{"compound": "Y2InGaS6", "space_group": "P-6m2", "system": "at 6 GPa", "method": "GGA-PBEsol", "calculated Eg^dir [eV]": 0.564}
{"compound": "CsPbI2Br perovskite", "space_group": "P4/mmm", "method": "GGA-PBEsol", "K0 [GPa]": 19}
{"compound": "Sn6GeSi9", "space_group": "R3m", "system": "-0.5% strain applied along the [11-20] axis", "method": "GGA-PBE", "lattice constant c [angstrom]": 82.43, "crystallographic density Dx [g/cm^3]": 4.139, "nearest-neighbor distance averaged over all atoms [angstrom]": 2.474, "shortest center-to-vertex distance in the Si coordination polyhedron [angstrom]": 2.361, "maximum distance from Si to its first-shell neighbors [angstrom]": 2.586, "mean transverse strain ε_trans [%]": 0.108}
{"compound": "NaSb2NbO6", "space_group": "P4mm", "system": "at 1 GPa", "method": "PBE+D3(BJ)", "lattice parameter a [angstrom]": 3.841, "lattice constant c [angstrom]": 9.648, "crystallographic density Dx [g/cm^3]": 5.312, "nearest-neighbor distance averaged over all atoms [angstrom]": 2.071, "maximum distance from Sb to its first-shell neighbors [angstrom]": 2.245, "ΔV/V [%]": -1.249}
{"compound": "TlAlAs2", "space_group": "P4/mmm", "system": "at 3 GPa", "method": "PET-MAD-S 1.6 (machine-learned potential)", "atomic volume [Å3/atom]": 21}
{"compound": "GaBNSb", "space_group": "R3m", "system": "on the lattice of AlBNSb", "method": "GGA-PBEsol", "electronic density of states near the Fermi level (within about 0.2 eV) [states/eV per atom]": 0.149}
{"compound": "Cs3LiGe4", "space_group": "Pnma", "method": "PBE+D3(BJ)", "formation energy per atom [eV/atom]": -0.3}
{"compound": "MnCoF4", "space_group": "Cmm2", "system": "uniaxially strained by +1.6% along [010], zero transverse strain", "method": "GGA-PBE", "remark": "doubtful", "direction-averaged hole mass mh (harmonic mean) [m0]": 7.151}